Simulation summary

At the r2SCAN meta-GGA level, Sr3W5N12 (I4_132) shows a formation energy of -0.79 eV/atom. According to r2SCAN meta-GGA, an ordered Sn0.25Ge0.25Si0.5(111) slab (Pna2_1) (remark: may be polar) has a surface energy γ of 1.16 J m⁻². At the r2SCAN+rVV10 level, Ba3AsN (P6_3/mmc) shows a calculated density of 5.58 g/cc, a decomposition energy (negative if stable) of -49 meV/atom and an E_coh of 3.98 eV/atom. At the r2SCAN meta-GGA level, a Co3NiB2(110) slab (Pma2) shows a surface energy γ of 2.67 J m⁻². At the r2SCAN meta-GGA level, a Bi6IrO12(11-20) slab (R-3) shows a surface energy γ of 0.30 J m⁻². According to r2SCAN+rVV10 with independent particles and HSE06's gap, Zn3Ga2Te4 (Pmm2) has a variation of the optical absorption onset with polarisation of 0.95 eV, an IPA optical dielectric constant of 9.53, a theoretical maximum solar cell efficiency for a film 500 nm thick of 14.5 % and a linear absorption coefficient at a wavelength of 589 nm of 6.05 per μm. At the r2SCAN meta-GGA level, a NiPd3O8(01-18) slab (R-3m) (spin polarisation off) (remark: may be polar) shows a surface energy γ of 1.66 J m⁻². At the r2SCAN meta-GGA level, Li4H (R-3m) (spin-orbit: if heavy) shows a r2SCAN square-wire resistivity ρ (w = 8 nm, T = 300 K, any SOC correction included) of 21.3 μΩ cm. According to r2SCAN+U, TaV3O10 (P1) has a volume of 10.7 Å^3/atom. According to Boltzmann transport at a constant relaxation time (r2SCAN's bands fitted to HSE06's, with spin-orbit coupling), Ag2ZnSiTe4 (Pmn21) (temperature: 600, bands: hse06, doping: 19) has a S (ne = 10¹⁹ cm⁻³, T = 600 K, constant τ) of -205 μV/K, a m*_cond (10¹⁹ electrons/cm³, 600 K) of 0.21 m_e, a Nv*K* (n-type, 10¹⁹ cm⁻³, 600 K) of 1.1, a (S²σ)_max for electron doping (CRTA, τ = 10 fs, T = 600 K) of 21.2 μW/(cm K²), a (S²σ)_max for electron doping along the highest-PF axis (CRTA, τ = 10 fs, T = 600 K) of 61.5 μW/(cm K²) and a peak σS² along the most favorable axis relative to σS² along the least favorable axis at equal n-type doping (600 K) of 33.9. At the r2SCAN+rVV10 level, Li2PbSnBi5Sb (R3m) shows a magnetic moment of 0.00 μ_B/atom. At the HSE06 hybrid DFT level, Mg2GeS4 (Imma) shows a calculated Eg (direct) of 1.26 eV. According to r2SCAN+rVV10, from the optical spectrum, γ'-molybdenum monocarbide (P6_3/mmc) has a Drude plasma energy ħω_p of 5.43 eV. According to r2SCAN meta-GGA, a Hf4InGaC2(10-11) slab (P-6m2) has a surface energy γ of 2.10 J m⁻². According to r2SCAN+D4, ordered GeSe0.5S0.5 (Pmn2_1) has a magnetic moment of 0.00 μ_B/atom. At the r2SCAN meta-GGA level, BaIr2P2 (P3_221) (remark: with spin-orbit coupling) shows a decomposition energy (negative if stable) of 32 meV/atom. At the r2SCAN meta-GGA level, SrCa3Te4 (Pm-3m) shows a formation energy of -1.94 eV/atom. At the r2SCAN meta-GGA level, the (10-10) surface of Y3O (R-3c) shows a surface energy γ of 1.02 J m⁻². At the r2SCAN meta-GGA level, In3Se4 (C2/m) shows a modulus of rigidity of 10 GPa and a Young's modulus of elasticity of 26 GPa. At the HSE06 hybrid DFT level, BaMgMn2O6 (P-31m) (temperature: 300) shows a four-phonon scattering fraction for heat-carrying phonons at 300 K (BTE, HSE06) of 9.1 % and a mean free path above which phonons carry half of the heat at 300 K (Boltzmann transport, HSE06) of 17.5 nm. At the HSE06 hybrid DFT level, Be2AlPN4 (I-4) shows a calculated energy gap of 4.90 eV. According to Boltzmann equation in PET-MAD, on a structure that the potential relaxed and DFT didn't, Y4Rh3PtSbTe3 (R3m) (temperature: 300) has a coherence (tunnelling) conductivity normalised to total κL at 300 K (BTE, MLIP force constants) of 8.13 %, a 4-phonon scattering normalised by total scattering for heat-transporting modes at 300 K (phonon Boltzmann equation, MLFF) of 7.5 %, a phonon mean free path at 50% cumulative lattice thermal conductivity at 300 K (BTE, machine-learning potential) of 19.9 nm, a lattice contribution to the a-axis thermal conductivity at 300 K (MLFF + BTE) of 1.93 W m-1 K-1, a κL along b at 300 K (BTE, MLIP) of 1.93 W m-1 K-1 and a κL along c at 300 K (MLIP-BTE) of 2.36 W m-1 K-1. At the r2SCAN+DMFT at 600 K with a fixed double counting, paramagnetic, with an assumed rate for phonons level, Fe2AlB2 (Cmmm) (double counting: fixed, bands: r2scan, kelvin: 600) shows an electrical resistivity at 600 K from dynamical mean-field theory of 117 μΩ cm. According to r2SCAN with the coupling to phonons, Ti4CN2 (Cmmm) (spin-orbit: if heavy) has a Sommerfeld constant from r2SCAN with any spin-orbit coupling correction included of 6.61 mJ/(mol K²). According to r2SCAN+U, Cu2Nb4O11 (Cc) has a magnetic moment of 0.00 μ_B/atom. According to PBEsol+U, on the structure from r2SCAN+rVV10, Bi2VTe4 (R-3m) has an optical permittivity ε_opt of 21.21. At the r2SCAN+rVV10 level, RhPdIn2 (P4/mmm) shows a formation energy of -0.54 eV/atom. At the a learned potential, on a structure that the potential relaxed and DFT didn't level, Ir4Si3As (Cmc2_1) shows a volume after relaxation with a machine-learning interatomic potential instead of DFT of 14.42 Å^3/atom, an E_f (MLIP energy and geometry, not DFT-relaxed) of -0.575 eV/atom and a ΔE_MLIP vs. competing phases (MLIP-relaxed, not DFT-relaxed) of 45 meV/atom. According to r2SCAN meta-GGA, AlTi4N5 (I4/mmm) has a volume of 9.3 Å^3/atom. According to RPBE against the same mixture relaxed again, CaCu2Al (P63/mmc) (compare: mixture) has a RPBE reaction energy for formation from the competing phases of -9 meV/atom. At the r2SCAN+U level, the (001) surface plane of tungsten trioxide (WO3) (P2_1/c) shows an E_vac − E_VBM of 8.08 eV. At the HSE06 hybrid DFT level, CuBe2CoO4 (P-3m1) (temperature: 300) shows a lattice thermal conductivity (LTC) along the highest-LTC direction, HSE06-BTE, 300 K of 155.81 W m-1 K-1, a κL,avg (300 K, isotopically pure, BTE, HSE06) of 129.66 W m-1 K-1, a four-phonon scattering fraction for heat-carrying phonons at 300 K (BTE, HSE06) of 5.4 %, a mean free path above which phonons carry half of the heat at 300 K (Boltzmann transport, HSE06) of 84.3 nm, a lattice contribution to the a-axis thermal conductivity at 300 K (HSE06 + BTE) of 155.81 W m-1 K-1 and a BTE-calculated LTC along the b axis at 300 K using HSE06 of 155.81 W m-1 K-1.